First-principles data

With rVV10, we obtain for Li4H16PN3C4O12 (P1) (remark: doubtful: it relaxed to a cell whose proportions differ from the given one's by over 8%) a volume per atom of 9.1 A^3/atom.

With r2SCAN, we obtain for LaPdPtGe2 (F222) (F222 order) a volume per atom of 19.6 A^3/atom.

With rigid-ion Morse (force field), we obtain for CaTiGe2O7 (C2) ((001)-plane biaxial strain: +0.5%) a volume per atom of 12.7 A^3/atom.

Calculations on CuWS4 (P2/c) (at 6 gigapascals) with PBEsol yield a volume per atom of 15.5 A^3/atom.

With rev-vdW-DF2, we obtain for W3MoSe2Te6 (P3m1) a volume per atom of 24.1 A^3/atom.

With PBEsol, we obtain for CoTeO (P4/nmm) a volume per atom of 17.2 A^3/atom.

Calculations on ScAuAg (P4/mmm) with PBEsol yield a volume per atom of 17.9 A^3/atom.

With PBEsol, we obtain for TaNbVN3 (P3m1) ((0001)-plane biaxial strain: +0.5%) a volume per atom of 10.0 A^3/atom.